Calculated properties

| formula | symmetry | case | functional | remark | result |
|---|---|---|---|---|---|
| 4H-silicon carbide | - | complex of fluorine incorporated on the carbon sublattice and antisite carbon on the silicon sublattice, 4H, charge state 0, S = 1/2, hexagonal Si and quasi-cubic C sites, approximately Cs symmetry | DD-PBE0 on HSE06 geometries | - | net spin on all the C atoms 0.73 electrons; net spin on all the F atoms 0.01 electrons; net spin on all the Si atoms 0.25 electrons |
| diamond-cubic germanium | - | complex of a substitutional nitrogen atom and a substitutional carbon atom, at the measured lattice, charge 0, C3v symmetry, local vibrational mode: the 3rd highest of 3 | RPBE | the cell may be too small | harmonic wavenumber (64-site cell, one k-point) 305 cm-1 |
| amorphous mixed oxide of indium, gallium and zinc in the atomic proportions 1:3:2 | - | O atom (bonded to 1 In, 1 Ga and 2 Zn at 1.86 to 2.27 Å), quenched sample no. 8, free of defects | LAK on r2SCAN geometries | such values missed their lab check; a learned potential made the glass | quadrupole coupling C_Q of ¹⁷O 2.20 MHz |
| GaAl3P4 | P-43m | Ge on P's site, an ordered alloy | DD-RSH-CAM | this method missed its lab check | transition level above valence band (+1/0) 0.37 eV; transition level below conduction band (+1/0) 2.09 eV; transition level above valence band (0/-1) 0.84 eV; transition level below conduction band (0/-1) 1.62 eV |
| CH2 adsorbed on Mo(110) precovered with 6.2 I per nm² | - | 1.12 nm² cell | rev-vdW-DF2 | - | net Bader charge on the adsorbate -0.76 e; work function change on adsorption -0.05 eV; highest harmonic wavenumber of the adsorbate 3000 cm-1 |
| GaN (gallium nitride) | P6₃mc | ordered alloy with B substituting for 1 of 8 Ga atoms, wurtzite, charge-neutral Ga₇BN₈ supercell, space group P3m1, uniaxial tension along [0001], other stress components relaxed | DFT (r2SCAN) | - | true tensile stress (at 1% tensile strain) 3.85 GPa; true tensile stress (at 2.5% tensile strain) 9.66 GPa; true tensile stress (at 5% tensile strain) 18.5 GPa; true tensile stress (at 6.2% tensile strain) 22.1 GPa; true tensile stress (at 7.5% tensile strain) 25.2 GPa; true tensile stress (at 8.1% tensile strain) 26.0 GPa |
| Pca2₁ HfO₂ with 12.5% Ce on the cation sites | - | film orientation (001), biaxial strain 0%, one Hf₂₈Ce₄O₆₄ SQS, switching path: uniform, polar ↔ spacer layer swap | DFT (PBEsol) | the same calculation in r2SCAN+rVV10 missed its lab check; real films switch at far lower fields | intrinsic coercive field from the path's steepest slope (forward) 13.2 MV/cm; intrinsic coercive field from the path's steepest slope (backward) 12.3 MV/cm |
| beta-gallium oxide | C2/m | complex of magnesium incorporated on the gallium sublattice and indium incorporated on the gallium sublattice, charge +1, spin 1, on the Ga site with 6 O at a mean 2.00 Å and the Ga site with 6 O at a mean 2.00 Å, about C1 symmetry, nucleus: O with 2 Ga at 1.91 to 2.10 Å and 1 Mg at 2.12 Å, 3.17 Å from the atom with the most spin | DD-PBE0 on HSE06 geometries | - | isotropic ¹⁷O hyperfine coupling a -27.1 MHz; axial ¹⁷O hyperfine coupling b (A∥ = a + 2b) -65.3 MHz; quadrupole coupling eQVzz/h of ¹⁷O -14.2 MHz; net spin on the atom (in its Voronoi cell) 0.884 electrons |
| N interstitial at the (112)[11̄0] symmetric tilt GB in θ-CuAl₂ | - | solute concentration at the boundary of 1 atom/0.83 nm² | DFT (PBEsol) | not checked against measurements; it's nearly two separate defects in one place; on the faces it's nearly two separate defects; the fracture surfaces are metastable; may depend strongly on the coverage | Rice-Wang change in the work of separation per solute atom (negative if embrittling) (solute left where the cleavage finds it) 0.41 eV |
| TiSi (titanium monosilicide) | Pnma | copper diffusion by exchange with a vacancy, substituting for Ti, with an Ti vacancy partner, cell setting b < c < a | DFT (r2SCAN) | this method missed its lab check | activation energy of diffusion at a fixed vacancy concentration 2.85 eV |
| tetragonal (P42/nmc) HfO2 with Gd on 6.25% of the cation sites and compensating vacancies on 1.56% of the O sites | - | clamped to the polar phase's (001) plane at +2% biaxial strain, in its own lowest orientation, one quasi-random Hf30Gd2O63 cell | DFT (r2SCAN) | the same calculation in r2SCAN+rVV10 missed its lab check; the tetragonal cell is distorted, and is tetragonal only on average | energy relative to the polar Pca21 film 6.2 meV per formula unit |
| wurtzite aluminum nitride | - | complex of titanium incorporated on the aluminum sublattice and sulfur incorporated on the nitrogen sublattice, charge 0, spin 1, about C3v symmetry, nucleus: Ti with 4 N at 2.04 to 2.42 Å and 1 S at 2.35 Å, part of the defect and with the most spin | hybrid DFT (HSE06) | transition-metal guests' couplings missed their lab check; much of the isotropic part may be the PAW potential's error; the orbital term is left out, and may be large | isotropic ⁴⁷Ti hyperfine coupling a 30.3 MHz |
| Cl_O in amorphous In-Ga oxide (In:Ga = 3:1) | - | In–O bond distances of 2.06, 2.07 and 2.10 Å at this oxygen site before the defect is introduced | hybrid DFT (HSE06) | a learned potential made the glass; not checked against measurements; one site in one model | Fermi level, counted upwards from the conduction band minimum, at which the ion takes two electrons and parts into a neutral O vacancy and a distant ion (charge +1) 1.11 eV |
| transition state in the aqueous oxidation of the Si-H bond of Si(SiH3)(SnH3)(OH)-H (a cluster model of SiGeSn) by H2O2 | - | 3 further explicit waters, etchant at 1 mol/L, one-step oxidation; at this point: Si-O forms, H-O forms, Si-H breaks and O-O breaks | B3LYP-D4/C-PCM | - | Si-H distance (bond to the leaving group) 1.535 Å; magnitude of the imaginary frequency 472 cm-1; Si-O distance (forming bond) 1.884 Å; angle between the forming bond and the bond to the leaving group 65 degrees |
| Al₃As₄In | P4̄3m | interstitial ruthenium atom, chemically ordered alloy | DFT (r2SCAN) | - | Bader charge of the Ru atom (defect charge +2) -0.25 e; Bader charge of the Ru atom (defect charge +1) -0.42 e; Bader charge of the Ru atom (defect charge 0) -0.58 e; Bader charge of the Ru atom (defect charge -2) -1.52 e |
| Si dangling-bond defect of the Si_2O≡Si type near the interface of Al₂O₃ on Si(001) | - | 0.6 Å into the Si from interface 2, the lower (001) face of Si against Al2O3, total charge 0, reaction: Si-H → bare Si + H on a nearby anion | DFT (r2SCAN) | one path at one site in one model; only H's modes are counted; the same calculation in HSE06 missed its lab check | zero-point correction to the forward barrier (with hydrogen) -0.079 eV; zero-point correction to the forward barrier (with deuterium) -0.056 eV; zero-point correction to the reverse barrier (with hydrogen) -0.167 eV; zero-point correction to the reverse barrier (with deuterium) -0.118 eV; zero-point correction to the reaction energy (with hydrogen) 0.087 eV; zero-point correction to the reaction energy (with deuterium) 0.062 eV |